Computed values

RhBa$_{3}$ (space group Cmcm) / HSE06 / theoretical energy gap 0.0 eV
Mo$_{2}$PbCaO$_{8}$ (space group I$\bar{4}$) / HSE06 / theoretical energy gap 4.1 eV
Al$_{4}$Cu(11$\bar{2}$0) surface (space group R$\bar{3}$m), thickness t = 11.2 Å / r2SCAN / theoretical energy gap 0.0 eV
CsPSSe2 (space group Immm), (110) surface, 22.7 Å film / HISS / theoretical energy gap 2.9 eV
NiBa$_{2}$F$_{6}$(0001) surface (space group P$\bar{3}$m1), thickness t = 9.0 Å / HSE06 / theoretical energy gap 5.9 eV
IrCuS3 (space group C2/m) / LDA / theoretical energy gap 0.0 eV
Al$_{2}$BaS$_{4}$, slab model of the (100) surface, thickness: approx. 8 Å, indexing: ordered cell, substitution: Se for outermost S / PBEsol / theoretical energy gap 3.2 eV
Al$_{3}$ZnBa (space group I$\bar{4}$m2) / HSE06 / theoretical energy gap 0.0 eV
Ta2RuFe3 (space group P63/mmc), (10-10) surface, 4.1 Å film / HSE06 / theoretical energy gap 0.0 eV
RuTiSi(0 1 0) surface (space group Pnma), thickness t = 7.9 Å / HSE06 / theoretical energy gap 0.0 eV
PdPt(11$\bar{2}$0) surface (space group P$\bar{6}$m2), thickness t = 4.1 Å / HSE12 / theoretical energy gap 0.0 eV
Pb3SnSe4, (110) film, about 12 Å thick ({100} on the underlying cubic axes), with Zn for the outermost Sn / HISS / theoretical energy gap 1.2 eV